Calculated properties

Crystal	Symmetry	System	Functional	Result
AlRbP	C2/m	under uniaxial strain of -0.8% in the [010] direction	HSE06 hybrid DFT	maximum first-shell Rb–neighbour separation r_max 3.963 Å; mean transverse normal strain 0.178 %
Cd2Mg2RbKCs2Sb4	Fmm2	-	HSE06 hybrid DFT	maximum first-shell Rb–neighbour separation r_max 4.390 Å
RbRuS2	C2/c	at 1.5 GPa	r2SCAN meta-GGA	maximum first-shell Rb–neighbour separation r_max 3.460 Å; relative change in volume ΔV/V0 -5.660 %
Sc5RbTe8	C2/m	under uniaxial strain of +1% in the [100] direction	r2SCAN meta-GGA	maximum first-shell Rb–neighbour separation r_max 4.213 Å; mean transverse normal strain -0.243 %
CdRb2CsF5	Immm	biaxially strained by -1.5% in the (100) plane	HSE06 hybrid DFT	maximum first-shell Rb–neighbour separation r_max 2.944 Å; perpendicular strain ε⊥ along the (100) normal 0.874 %
Ir2Cd2RbKCl12	C2	under uniaxial strain of +1% in the [100] direction	r2SCAN meta-GGA	maximum first-shell Rb–neighbour separation r_max 3.259 Å
Cs3RbOI2	Immm	+1% biaxial strain in the (001) plane	HSE06 hybrid DFT	maximum first-shell Rb–neighbour separation r_max 2.897 Å; perpendicular strain ε⊥ along the (001) normal -0.603 %
Ag2Rb5KBr4	C2/m	under uniaxial strain of -0.75% in the [100] direction	HSE06 hybrid DFT	maximum first-shell Rb–neighbour separation r_max 3.655 Å; mean transverse normal strain 0.227 %